DFT results

* double perovskite NiMnIn₂O₆: Meep, on r²SCAN+U with the gap of HSE06 extinction ratio of the wire grid at 248 nm 26.8 dB, WGP transmission T (λ = 248 nm) 48 %
* La₃ScO₆ (Ia-3), temperature: 300, grain: 20: DFT (r2SCAN) phonon thermal conductivity along the c axis at 300 K from r2SCAN Boltzmann transport calculations 2.62 W/mK
* Sc₄In₂O₉ (P-3c1): r²SCANh calculated Eg 5.33 eV
* CuGaSiSe4 (I-4), temperature: 300, mass of: Cu, mass: 200.0: Boltzmann equation in r²SCAN, with Cu's mass set to 200 average lattice thermal conductivity at 300 K (BTE, r2SCAN) with the atomic mass of one element changed 3.93 W/mK, lattice thermal conductivity along the most conductive direction at 300 K (BTE, r2SCAN, atomic mass of one element changed) 4.38 W/mK, κ_lat along the lowest-conductivity axis (T = 300 K, BTE, r²SCAN, mass of one atomic species changed) 3.71 W/mK, κL,max/κL,min at 300 K (r²SCAN, BTE, mass of one element modified) 1.18, isotopically pure average lattice thermal conductivity at 300 K (r2SCAN, BTE, one element's mass changed) 3.97 W/mK, mean relative phonon linewidth at 300 K (BTE, r2SCAN, one element's mass changed) 1.88 %
* WMo₈ (I4/mmm): DFT (r2SCAN) formation energy 0.00 eV per atom
* PdTeIBr (P-1): r²SCAN+rVV10 lattice contribution to the thermal conductivity along a at 300 K (Boltzmann transport, r2SCAN functional) 1.77 W/mK, lattice thermal conductivity along the b axis at 300 K (BTE, r2SCAN) 1.85 W/mK, phonon thermal conductivity along the c axis at 300 K from r2SCAN Boltzmann transport calculations 0.79 W/mK, phonon mean free path at 50% cumulative lattice thermal conductivity at 300 K (BTE, r2SCAN) 14.2 nm, direction-averaged phonon thermal conductivity of the isotopically pure crystal at 300 K from the Boltzmann transport equation with r2SCAN 1.44 W/mK, four-phonon contribution to the total scattering rate of heat-carrying phonons at 300 K (BTE, r2SCAN) 10.0 %
* LiSn₄Se₈ (F-43m): r²SCAN+rVV10 formation energy -0.55 eV per atom
* lanthanum monogermanide (Cmcm), temperature: 300: DFT (r2SCAN) four-phonon contribution to the total scattering rate of heat-carrying phonons at 300 K (BTE, r2SCAN) 8.7 %, phonon mean free path at 50% cumulative lattice thermal conductivity at 300 K (BTE, r2SCAN) 31.0 nm
* Ge₂S₃ (C2/m): r²SCAN+rVV10 density 3.09 g/cm^3, energy relative to competing phases 54 meV/atom, atomization energy per atom 3.78 eV per atom
* NaGaW₂O₈ (C2/c): hybrid DFT (HSE06) total magnetic moment per atom 0.00 μB/atom
* SrZn7O8 (P3m1), (21-30) surface: DFT (r2SCAN) E_surf 0.74 J/m^2
* Cu₂BeGeTe₄ (I-4): HSE06+D3 total magnetic moment per atom 0.00 μB/atom
* Sc3SbTe2 (R-3m), spin-orbit: if heavy: Eliashberg theory (on r²SCAN's linear response, with PBEsol's spin-orbit correction) superconducting transition temperature from isotropic Eliashberg theory 0.0 K, superconducting transition temperature from anisotropic Eliashberg theory in r2SCAN, including any correction for spin-orbit coupling 0.0 K, electron-phonon coupling constant λ 0.24, α²F-weighted log-average phonon energy from r2SCAN, including any correction for SOC 16.1 meV, Sommerfeld coefficient γ (r2SCAN, SOC-corrected where applicable) 8.58 mJ/(mol K²), product λ⟨ω²⟩ of EPC constant and mean square phonon frequency in r2SCAN, with any SOC correction 88 meV²
* Zr₃Se₂S₂ (C2/m): DFT (r2SCAN) cell volume per atom 21.0 Å^3/atom
* InSnBi (I4₁md), wavelength: 555, thickness: 200: PBEsol, for the best-conducting or the mean polarisation (remark: above a zero of ε1 at 0.51 eV that is too damped to count) lowest plasmon resonance energy (max-conductivity or avg. polarization) 11.55 eV
* Y₃As₂Se (Immm): DFT (r2SCAN) ħω_p (r²SCAN) 4.26 eV, ρ(300 K) for 8 nm × 8 nm wire from r2SCAN 32.9 μΩ-cm, phonon contribution to the resistivity at 77 K (Ziman formula, r2SCAN meta-GGA) 2.40 μΩ-cm, Drude relaxation time at 300 K (r2SCAN) 15.9 fs, phonon-limited temperature coefficient of resistivity α (r2SCAN, 300 K) 0.365 % per K, resistivity anisotropy ρ_max/ρ_min (r2SCAN) 1.07